Calculated properties

Formula  Space group  System  Method  Remark  Result
rhombohedral InSbTe3  #160  -  HSE06 with spin–orbit coupling  -  σ_aa/τ at zero doping and T = 300 K 0.25 ×10¹⁸ per Ω m s; σ_aa/τ at zero doping and T = 600 K 2.1 ×10¹⁸ per Ω m s; σ_aa/τ at zero doping and T = 900 K 5.7 ×10¹⁸ per Ω m s; c-axis electrical conductivity per relaxation time σ/τ of the undoped material at 300 K 0.26 ×10¹⁸ per Ω m s; c-axis electrical conductivity per relaxation time σ/τ of the undoped material at 600 K 2.0 ×10¹⁸ per Ω m s; c-axis electrical conductivity per relaxation time σ/τ of the undoped material at 900 K 5.2 ×10¹⁸ per Ω m s
monoclinic CrSbSe3 (chromium antimony triselenide)  #11  -  r2SCAN+rVV10  -  avg. on-site spring constant k of Cr 143 N/m; avg. on-site spring constant k of Sb 122 N/m; avg. on-site spring constant k of Se 101 N/m
HfVSi2O7  C2  at 300 K  r2SCAN+U  -  lattice heat conductivity 7.4 W/mK; κ_lat without phonon-isotope scattering 7.4 W/mK; lattice thermal conductivity κ_L for 100 nm grains 4.3 W/mK; lattice thermal diffusivity α_L 3.1 mm²/s; C_V 2.39 MJ/(m³ K); heat-capacity-weighted relative anharmonic linewidth (% of phonon frequency) 1.8
tetragonal La3WN5  #140  -  HSE06 with spin–orbit coupling  -  intrinsic S at T = 900 K (DOS scattering model) 167 μV K⁻¹
alpha-zirconium diiodide  -  positive charge carriers (holes)  r2SCAN with spin–orbit coupling  The undoped crystal's own electrons and holes change the coefficient by 10 μV/K or more up to 10¹⁸ per cm³ at 300 K, up to 10²⁰ at 600 K and up to 10²⁰ at 900 K, and the second set's often at heavier doping and lower temperature too. Those values, of which some even have their sign reversed, hang on the gap, and on giving electrons and holes the same relaxation time. r2SCAN usually makes a gap too narrow. HSE06 gives these bands a gap of 0.64 eV  absolute Seebeck coefficient S(T = 600 K) at doping level N = 1e+18 cm⁻³ -24 μV K⁻¹; absolute Seebeck coefficient S(T = 600 K) at doping level N = 1e+19 cm⁻³ 72 μV K⁻¹; absolute Seebeck coefficient S(T = 600 K) at doping level N = 1e+20 cm⁻³ 215 μV K⁻¹; absolute Seebeck coefficient S(T = 600 K) at doping level N = 1e+21 cm⁻³ 92 μV K⁻¹
tetragonal Ag2Cu2O3  #141  -  DFT (r2SCAN)  -  specific isochoric heat capacity c_v at T = 298 K 0.369 J g⁻¹ K⁻¹
Sr2SnS4  Ama2  -  r2SCAN+rVV10 and r2SCAN  -  strongest infrared line wavenumber 236 cm^-1; maximum IR mode intensity 311 km/mol; ΣI_IR 2164 km/mol; highest LO frequency of the IR-active modes 381 cm^-1
trigonal SrGaIrO6  #149  -  DFT (r2SCAN)  has imaginary modes; without LO-TO splitting  highest Γ-point phonon frequency 742 cm^-1
AgNiAlF6  P-31c  at 600 K  r2SCAN+U  -  median free path of the heat carriers 2.6 nm; median speed of heat-carrying phonons 1.9 km s⁻¹; median phonon scattering time for heat-carrying modes 1.5 ps
monoclinic Ag3Ga(PO4)2  #12  -  DFT (r2SCAN)  has imaginary modes  frequency of the most unstable phonon mode -90 cm^-1; highest lattice vibrational frequency 1187 cm^-1; ω_LO,max at Γ 1187 cm^-1
BeZnSi2As4  I-4  -  DFT (r2SCAN)  -  rms displacement of As along c at 298 K 0.079 Å; root-mean-square displacement of arsenic perpendicular to the c axis at 298 K 0.079 Å
orthorhombic CoAsS (cobalt arsenic sulfide)  #31  -  HSE06 with spin–orbit coupling  -  σ_aa/τ at zero doping and T = 600 K 0.0036 ×10¹⁸ per Ω m s; σ_aa/τ at zero doping and T = 900 K 0.096 ×10¹⁸ per Ω m s; relaxation-time-normalized electrical conductivity of the undoped crystal parallel to the b axis at 600 K 0.0026 ×10¹⁸ per Ω m s; relaxation-time-normalized electrical conductivity of the undoped crystal parallel to the b axis at 900 K 0.064 ×10¹⁸ per Ω m s; c-axis electrical conductivity per relaxation time σ/τ of the undoped material at 600 K 0.0019 ×10¹⁸ per Ω m s; c-axis electrical conductivity per relaxation time σ/τ of the undoped material at 900 K 0.050 ×10¹⁸ per Ω m s
InAlSb2  R3m  -  r2SCAN and r2SCAN+rVV10  signs depend on the cell's orientation  electronic contribution to the Pockels coefficient r33 -4.85 pm/V; electronic contribution to the Pockels coefficient r22 3.21 pm/V; electronic contribution to the Pockels coefficient r51 1.89 pm/V; electronic contribution to the Pockels coefficient r13 1.90 pm/V
CuCoPtS4  Imma  -  r2SCAN with spin–orbit coupling  The undoped crystal's own electrons and holes change the coefficient by 10 μV/K or more up to 10¹⁹ per cm³ at 600 K and up to 10²⁰ at 900 K, and the second set's often at heavier doping and lower temperature too. Those values, of which some even have their sign reversed, hang on the gap, and on giving electrons and holes the same relaxation time. r2SCAN usually makes a gap too narrow. HSE06 gives these bands a gap of 1.16 eV  intrinsic carrier conc. (T = 600 K) 5.5e+17 per cm³; intrinsic carrier conc. (T = 900 K) 1e+19 per cm³
orthorhombic TiOF2 (titanium oxydifluoride)  #20  -  r2SCAN+rVV10 and r2SCAN  signs depend on the cell's orientation  piezo coefficient d14 6.1 pC/N; piezo coefficient d25 7.4 pC/N; piezo coefficient d36 -23.8 pC/N
monoclinic BaZnB2O5  #5  -  hybrid DFT (HSE06)  -  electronic dielectric constant 2.77; refractive index 1.66; double refraction 0.115; electronic zero-frequency reflectivity R(0) 0.062; electronic part of the polarisability (α_el) 10.5 Å³ per formula unit
monoclinic Ag2HgSiTe2Se2  #5  -  r2SCAN+rVV10 and r2SCAN  -  maximum longitudinal piezoelectric stress coefficient 0.48 C m⁻²; maximum longitudinal piezoelectric strain coefficient 27.6 pC/N; piezoelectric voltage constant g_33 maximized over crystal orientation 155 mV m/N; square of the maximum thickness-mode electromechanical coupling factor 3.2 %; largest effective transverse piezoelectric coefficient of a clamped film 0.84 C m⁻²; maximum energy harvesting figure of merit 4.4 GPa
H14SiC4N2F6  P-1  -  r2SCAN+rVV10 and r2SCAN  -  electron Fröhlich coupling constant 4.97; polaron binding energy E_pol (electron) 249 meV; mean polar LO phonon energy 46 meV
orthorhombic CuTa2O6  Pmmm  at 600 K  DFT (r2SCAN)  -  lattice heat conductivity 4.7 W/mK; κ_lat without phonon-isotope scattering 4.7 W/mK; lattice thermal conductivity κ_L for 100 nm grains 4.0 W/mK; lattice thermal diffusivity α_L 1.4 mm²/s; C_V 3.24 MJ/(m³ K); heat-capacity-weighted relative anharmonic linewidth (% of phonon frequency) 4.6
orthorhombic CdAsP  #24  -  DFT (r2SCAN)  -  largest linear electro-optic coefficient 0.56 pm/V; maximum n³r 20.3 pm/V; maximum electro-optic figure of merit n³r/ε (ε along the field) 1.19 pm/V
trigonal Ba3MnNb2O9 (barium manganese niobate)  #164  -  r2SCAN+U  -  highest lattice vibrational frequency 800 cm^-1; ω_LO,max at Γ 790 cm^-1; phonon band center 291 cm^-1; Debye temperature from the mean phonon frequency 559 K; largest phonon band gap 59 cm^-1; vibrational zero-point energy 54.2 meV/atom
BiAlTeO6  P312  holes  r2SCAN with spin–orbit coupling  -  absolute Seebeck coefficient S(T = 600 K) at doping level N = 1e+18 cm⁻³ 605 μV K⁻¹; absolute Seebeck coefficient S(T = 600 K) at doping level N = 1e+19 cm⁻³ 408 μV K⁻¹; absolute Seebeck coefficient S(T = 600 K) at doping level N = 1e+20 cm⁻³ 222 μV K⁻¹; absolute Seebeck coefficient S(T = 600 K) at doping level N = 1e+21 cm⁻³ 106 μV K⁻¹
triclinic NiInF6  #2  absolute temperature 300 K  r2SCAN+U  -  frequency ω at which the normalized cumulative κ_L of 100 nm grains reaches 50% 62 cm^-1; frequency ω at which the normalized cumulative κ_L of 100 nm grains reaches 90% 165 cm^-1
orthorhombic KY2CuS4  #63  absolute temperature 300 K  DFT (r2SCAN)  -  lattice thermal conductivity along the a axis within a single 100 nm grain 3.4 W/mK; intragrain lattice thermal conductivity along b for a grain size of 100 nm 1.5 W/mK; c-axis κ_ph within one 100 nm crystallite 1.7 W/mK